Simulation summary

When a surface O atom (bonded to H, and to Si of the adsorbate; accepting an H bond from O, donating an H bond to O; 0.8 Å below the adsorbate-free surface's top heavy atom) beside reacted SiH2 (turned into H3OSi (with OH from the slab, on O)) on a-HfO2 functionalized with OH at 6.7 groups/nm² (surface coverage 0.84 nm⁻²) is calculated with r²SCAN ΔSCF on r²SCAN+rVV10 geometries (remark: its lab check passed, but had no case like this; one small patch, and a learned potential made the glass; other products may be lower), the EB(O 1s) (adsorbate-free surface E_vac = 0, calibrated to one experimental line) is 536.27 eV, the O 1s CLS relative to the substrate component is 1.92 eV, the O 1s BE shift from the substrate line (initial-state part only) is 0.57 eV and the final-state contribution to the O 1s core-level shift relative to the substrate peak is 1.35 eV.